{"compound": "trigonal Rb₃Mn₂PdCl₉", "space_group": "P3̄m1, trigonal", "method": "r2SCAN+U+rVV10", "mean Bader basin volume V_Bader of Rb [Å3]": 27.1, "mean Bader basin volume V_Bader of Mn [Å3]": 10.7, "mean Bader basin volume V_Bader of Pd [Å3]": 15.5, "mean Bader basin volume V_Bader of Cl [Å3]": 28.5}
{"compound": "orthorhombic CuMo₃O₁₀·H₂O", "space_group": "Pnma, orthorhombic", "method": "r2SCAN+U", "mean Bader basin volume V_Bader of Cu [Å3]": 10.1, "mean Bader basin volume V_Bader of Mo [Å3]": 9.0, "mean Bader basin volume V_Bader of O [Å3]": 14.6, "mean Bader basin volume V_Bader of H [Å3]": 2.1}
{"compound": "orthorhombic LiB₁₃C₂", "space_group": "Imma, orthorhombic", "method": "r2SCAN", "mean Bader basin volume V_Bader of Li [Å3]": 3.7, "mean Bader basin volume V_Bader of B [Å3]": 6.9, "mean Bader basin volume V_Bader of C [Å3]": 14.9}
{"compound": "orthorhombic Al₂TeO₆", "space_group": "Pnnm, orthorhombic", "method": "r2SCAN", "mean Bader basin volume V_Bader of Al [Å3]": 3.3, "mean Bader basin volume V_Bader of Te [Å3]": 8.2, "mean Bader basin volume V_Bader of O [Å3]": 12.7}
{"compound": "Ti4AuC2P", "space_group": "P-6m2", "method": "r2SCAN", "mean Bader basin volume V_Bader of Ti [Å3]": 9.0, "mean Bader basin volume V_Bader of Au [Å3]": 24.2, "mean Bader basin volume V_Bader of C [Å3]": 13.4, "mean Bader basin volume V_Bader of P [Å3]": 18.9}
{"compound": "hexagonal NdZn₅", "space_group": "P6/mmm, hexagonal", "method": "r2SCAN", "mean Bader basin volume V_Bader of Nd [Å3]": 20.9, "mean Bader basin volume V_Bader of Zn [Å3]": 16.5}
{"compound": "cubic YbTi₂Al₂₀", "space_group": "Fd3̄m, cubic", "method": "r2SCAN", "mean Bader basin volume V_Bader of Yb [Å3]": 16.0, "mean Bader basin volume V_Bader of Ti [Å3]": 11.4, "mean Bader basin volume V_Bader of Al [Å3]": 17.3}
{"compound": "monoclinic Rb₃CuPd₂F₉", "space_group": "C2/m, monoclinic", "method": "r2SCAN+U", "mean Bader basin volume V_Bader of Rb [Å3]": 23.1, "mean Bader basin volume V_Bader of Cu [Å3]": 8.8, "mean Bader basin volume V_Bader of Pd [Å3]": 14.1, "mean Bader basin volume V_Bader of F [Å3]": 13.5}
{"compound": "LaRu4P12", "space_group": "Im-3", "method": "r2SCAN", "mean Bader basin volume V_Bader of La [Å3]": 19.1, "mean Bader basin volume V_Bader of Ru [Å3]": 15.0, "mean Bader basin volume V_Bader of P [Å3]": 15.4}
{"compound": "Mg3Pd20Si6", "space_group": "Fm-3m", "method": "r2SCAN", "mean Bader basin volume V_Bader of Mg [Å3]": 6.2, "mean Bader basin volume V_Bader of Pd [Å3]": 18.2, "mean Bader basin volume V_Bader of Si [Å3]": 9.4}
{"compound": "tetragonal ordered LaRh₂Sn₁.₅Ge₀.₅", "space_group": "P4̄m2, tetragonal", "method": "r2SCAN", "mean Bader basin volume V_Bader of La [Å3]": 22.2, "mean Bader basin volume V_Bader of Rh [Å3]": 21.9, "mean Bader basin volume V_Bader of Sn [Å3]": 20.4, "mean Bader basin volume V_Bader of Ge [Å3]": 18.2}
{"compound": "tetragonal Ba₂IBrF₂", "space_group": "P4mm, tetragonal", "method": "r2SCAN+rVV10", "mean Bader basin volume V_Bader of Ba [Å3]": 24.9, "mean Bader basin volume V_Bader of I [Å3]": 45.6, "mean Bader basin volume V_Bader of Br [Å3]": 37.7, "mean Bader basin volume V_Bader of F [Å3]": 14.4}